CoAl (Pm-3m, #221), [111] tensile test at a constant confining pressure of 4 GPa, other stresses relaxed, stress and strain measured from the hydrostatically compressed state / r2SCAN (remark: run without spin, though a magnetic state lies lower at the highest stress) / enthalpy change ΔH at a tensile strain of 15% 201.9 meV atom⁻¹ / enthalpy change ΔH at a tensile strain of 17.5% 255.9 meV atom⁻¹ / enthalpy change ΔH at a tensile strain of 20% 311.5 meV atom⁻¹ / enthalpy change ΔH at a tensile strain of 22.5% 368.0 meV atom⁻¹ / enthalpy change ΔH at a tensile strain of 25% 424.6 meV atom⁻¹ / enthalpy change ΔH at a tensile strain of 27.5% 480.9 meV atom⁻¹
Co (P63/mmc, #194), [0001] tensile test at a constant confining pressure of 4 GPa, other stresses relaxed, stress and strain measured from the hydrostatically compressed state / PBEsol (remark: past the first instability in PBEsol) / enthalpy change ΔH at a tensile strain of 27.5% 546.9 meV atom⁻¹ / enthalpy change ΔH at a tensile strain of 30% 613.2 meV atom⁻¹ / enthalpy change ΔH at a tensile strain of 32.5% 678.8 meV atom⁻¹ / enthalpy change ΔH at a tensile strain of 35% 743.7 meV atom⁻¹